Calculated properties

r2SCAN run on h-BN [P63/mmc], Mg on B's site next to Si on B's site, at the measured lattice, charge 0 (remark: such values missed their lab check, which had only other elements) finished: ΔEB(B 1s) w.r.t. perfect bulk (initial-state approx., 1 atom, 3.7 Å from defect center) = 0.16 eV, ΔEB(B 1s) w.r.t. perfect bulk (initial-state approx., 1 atom, 3.9 Å from defect center) = -1.00 eV, ΔEB(B 1s) w.r.t. perfect bulk (initial-state approx., 1 atom, 4.1 Å from defect center) = 0.99 eV